DFT results

Calculations on adsorbed atomic Cl on the (111) surface of Cu (space group Fm-3m) (unreconstructed, with the B step (close-packed, with a triangular microfacet), on the vicinal (332) surface with terraces 11.7 Å wide, one Cl per 7.6 Å of step, with Cl at the step, in an hcp hollow, bonded to 1 Cu of the step's edge and 2 Cu of the terrace) with PBEsol yield a z − z(unrelaxed step edge) of 1.78 Å, an in-plane offset Δx from the unrelaxed step edge in the step-down direction of -1.31 Å and a nearest Cl–Cu separation of 2.29 Å.

With PBEsol, we obtain for the Sn impurity on the (0001) surface of Ru (space group P6₃/mmc) ((011̄9) vicinal slab, no reconstruction, alternating A/B steps, avg. terrace width 10.5 Å, step type: B (close-packed, triangular microfacet), coverage: 1 Sn per 8.1 Å of step, configuration: step-attached adatom) a z − z(unrelaxed step edge) of 0.09 Å, an in-plane offset Δx from the unrelaxed step edge in the step-down direction of 2.34 Å and a nearest Sn–Ru separation of 2.74 Å.

Calculations on the solute Cd on the (111) surface of Pd (space group Fm-3m) (unreconstructed, with the B step (close-packed, with a triangular microfacet), on the vicinal (332) surface with terraces 12.7 Å wide, one Cd per 8.2 Å of step, with Cd attached to the step as an adatom) with PBEsol yield a z − z(unrelaxed step edge) of -0.01 Å, an in-plane offset Δx from the unrelaxed step edge in the step-down direction of 2.30 Å and a nearest Cd–Pd separation of 2.70 Å.

Calculations on the solute Cd on the (111) surface of Ni (space group Fm-3m) (unreconstructed, with the B step (close-packed, with a triangular microfacet), on the vicinal (332) surface with terraces 11.3 Å wide, one Cd per 7.3 Å of step, with Cd in place of a step-edge Ni atom) with PBEsol yield a z − z(unrelaxed step edge) of 0.32 Å, an in-plane offset Δx from the unrelaxed step edge in the step-down direction of 0.22 Å and a nearest Cd–Ni separation of 2.57 Å.

Calculations on the Ru impurity on the (110) surface of Mo (space group Im3̄m) (stepped (5 4 1̄) surface without reconstruction, 11.5 Å terraces, step edges parallel to [11̄1] and decorated with Ru adatoms 8.1 Å apart) with PBEsol yield a z − z(unrelaxed step edge) of -0.36 Å, an in-plane offset Δx from the unrelaxed step edge in the step-down direction of 2.42 Å and a nearest Ru–Mo separation of 2.38 Å.